Computed values

- KLiSi2 [I-42d]: hybrid DFT (HSE06) theoretical smallest direct band-gap energy Eg,dir 2.17 eV
- La2NiRuO6 [P21/c]: hybrid DFT (HSE06) net spin moment 0.40 μ_B/atom